Relaxed structures from a DFT study of the reaction SiCl4* → SiCl3* + Cl* on Si-terminated tetragonal MoSi2(112) precovered with 3.6 (Cp) per nm²

They can include metastable forms and reference structures, such as a clean host or a free molecule. Learned potentials proposed many of the starting structures, and made any amorphous part.

A slab (C30H30Mo32Si80), relaxed in rev-vdW-DF2 with the first 64 atoms held:
172
Lattice="12.8556 0 0 -0.0108 12.8556 0 0 0 27.5" pbc="T T F"
Si 0.033 0.033 6
Si 6.461 0.033 6
Si 3.244 3.247 6
Si 9.672 3.247 6
Si 0.028 6.461 6
Si 6.456 6.461 6
Si 3.239 9.675 6
Si 9.667 9.675 6
Si 4.03 0.817 6.673
Si 10.458 0.817 6.673
Si 0.814 4.031 6.673
Si 7.242 4.031 6.673
Si 4.025 7.245 6.673
Si 10.453 7.245 6.673
Si 0.808 10.459 6.673
Si 7.236 10.459 6.673
Mo 1.63 1.631 7.321
Mo 8.058 1.631 7.321
Mo 4.841 4.845 7.321
Mo 11.269 4.845 7.321
Mo 1.624 8.059 7.321
Mo 8.052 8.059 7.321
Mo 4.836 11.273 7.321
Mo 11.263 11.273 7.321
Si 5.657 2.445 7.968
Si 12.085 2.445 7.968
Si 2.44 5.659 7.968
Si 8.868 5.659 7.968
Si 5.652 8.873 7.968
Si 12.079 8.873 7.968
Si 2.435 12.087 7.968
Si 8.863 12.087 7.968
Si 0.015 0.015 8.641
Si 6.443 0.015 8.641
Si 3.226 3.229 8.641
Si 9.654 3.229 8.641
Si 0.01 6.443 8.641
Si 6.438 6.443 8.641
Si 3.221 9.657 8.641
Si 9.649 9.657 8.641
Mo 4.042 0.829 9.289
Mo 10.47 0.829 9.289
Mo 0.826 4.043 9.289
Mo 7.253 4.043 9.289
Mo 4.037 7.257 9.289
Mo 10.465 7.257 9.289
Mo 0.82 10.471 9.289
Mo 7.248 10.471 9.289
Si 1.642 1.643 9.937
Si 8.069 1.643 9.937
Si 4.853 4.857 9.937
Si 11.281 4.857 9.937
Si 1.636 8.071 9.937
Si 8.064 8.071 9.937
Si 4.847 11.285 9.937
Si 11.275 11.285 9.937
Si 5.639 2.427 10.609
Si 12.066 2.427 10.609
Si 2.422 5.641 10.609
Si 8.85 5.641 10.609
Si 5.633 8.855 10.609
Si 12.061 8.855 10.609
Si 2.417 12.069 10.609
Si 8.845 12.069 10.609
Mo 0.03 0.019 11.245
Mo 9.642 9.664 11.238
Mo 6.446 0.017 11.256
Mo 3.236 3.225 11.252
Mo 9.661 3.24 11.259
Mo 0.012 6.426 11.312
Mo 6.437 6.44 11.274
Mo 3.212 9.655 11.267
Si 4.039 0.811 11.848
Si 10.444 7.237 11.829
Si 10.451 0.816 11.857
Si 0.809 4.046 11.922
Si 7.237 4.038 11.867
Si 4.019 7.234 11.899
Si 0.808 10.455 11.856
Si 7.235 10.464 11.863
Si 1.639 1.581 12.587
Si 8.077 1.631 12.735
Si 11.259 4.814 12.719
Si 8.026 8.082 12.698
Si 4.862 11.262 12.722
Si 4.86 4.859 12.77
Si 1.636 8.049 12.804
Si 11.282 11.316 12.761
Mo 12.065 2.388 13.125
Mo 5.63 8.86 13.128
Mo 12.014 8.89 13.119
Mo 8.843 12.07 13.12
Mo 5.656 2.395 13.162
Mo 2.44 5.584 13.216
Mo 8.837 5.637 13.16
Mo 2.403 12.057 13.173
Si 0.057 0.043 13.824
Si 3.365 3.201 13.811
Si 9.722 3.208 13.845
Si 3.245 9.67 13.837
Si 9.642 9.754 13.824
Si 6.482 6.467 13.904
Si 12.774 6.623 13.863
Si 6.529 12.841 13.869
Si 4.156 0.622 14.299
Si 10.245 7.401 14.252
Si 10.525 0.671 14.467
Si 1.113 3.401 14.453
Si 7.367 3.854 14.46
Si 4.106 7.237 14.534
Si 0.723 10.427 14.469
Si 7.253 10.365 14.492
C 1.555 5.232 15.55
C 0.402 6.179 15.697
H 2.56 5.597 15.75
H 0.69 7.193 16.037
H 2.569 7.881 16.232
C 1.169 3.96 16.29
H 12.338 11.224 16.321
C 10.43 0.39 16.388
C 7.4 4.023 16.439
C 7.254 10.144 16.437
C 0.42 10.642 16.392
H 10.265 12.146 16.375
H 8.235 0.973 16.494
C 3.623 7.605 16.453
H 6.697 9.191 16.498
H 4.433 9.724 16.453
H 5.302 4.871 16.635
C 12.28 5.494 16.575
H 9.646 4.186 16.717
C 6.372 5.04 16.728
H 7.215 2.994 16.775
C 8.675 4.672 16.793
H 1.94 12.297 16.78
C 9.226 1.075 16.933
H 1.934 3.428 16.87
C 12.726 4.266 16.919
H 11.324 5.926 16.872
H 9.34 9.323 16.877
H 5.542 11.588 16.923
H 12.289 8.671 16.966
C 4.318 8.796 17.006
C 7 6.198 17.116
C 8.57 10.055 17.124
C 1.515 11.348 17.104
H 12.555 0.456 17.235
C 8.422 5.967 17.155
C 0.222 9.393 17.174
C 6.553 11.248 17.152
C 11.521 0.786 17.315
H 9.162 6.721 17.426
H 6.512 7.137 17.363
H 12.192 3.551 17.54
H 3.2 5.645 17.593
C 3.656 6.633 17.587
C 9.58 1.768 18.049
C 1.925 10.578 18.149
C 8.621 10.991 18.112
C 7.372 11.733 18.124
C 1.119 9.368 18.199
C 10.997 1.574 18.294
C 4.706 8.548 18.286
C 4.284 7.208 18.648
H 8.919 2.376 18.668
H 2.738 10.809 18.836
H 9.46 11.171 18.785
H 7.144 12.551 18.807
H 1.232 8.575 18.938
H 5.243 9.241 18.935
H 11.546 1.995 19.138
H 4.453 6.739 19.617
